crystal	case	theory	remark	result
gaseous SnH2(NHMe2)⁻	doublet, in loosely held pieces, anion of: (dimethylamine)dihydridotin	ωB97X-D3(BJ)	-	d_min(Sn–H) 1.803 angstrom; d(Sn–N) 4.125 angstrom
gaseous SnH3(CF3)⁻	doublet, anion of: trihydrido(trifluoromethyl)tin	ωB97X-D3(BJ)	-	shortest Sn–H bond length (central atom to ligand) 1.746 angstrom; longest center-to-ligand Sn–H distance 1.849 angstrom; d(Sn–C) 2.420 angstrom; smallest angle between Sn–C and Sn–H bonds at the same Sn atom 91 degrees; maximum C-Sn-H angle 167 degrees; smallest H–Sn–H bond angle 97 degrees
gaseous SnH3(SiMe3)⁻	doublet, anion of: trihydrido(trimethylsilyl)tin	ωB97X-D3(BJ)	the ion is at best metastable	shortest Sn–H bond length (central atom to ligand) 1.759 angstrom; longest center-to-ligand Sn–H distance 1.868 angstrom; d(Sn–Si) 2.718 angstrom; smallest H–Sn–H bond angle 95 degrees; max. bond angle H-Sn-H 100 degrees; smallest angle between Sn–H and Sn–Si bonds at the same Sn atom 97 degrees
gaseous SnH3(NiPr2)⁻	doublet, anion of: (diisopropylamido)trihydridotin	ωB97X-D3(BJ)	the ion is at best metastable	shortest Sn–H bond length (central atom to ligand) 1.751 angstrom; longest center-to-ligand Sn–H distance 1.877 angstrom; d(Sn–N) 2.299 angstrom; smallest H–Sn–H bond angle 95 degrees; max. bond angle H-Sn-H 102 degrees; smallest angle between Sn–H and Sn–N bonds at the same Sn atom 92 degrees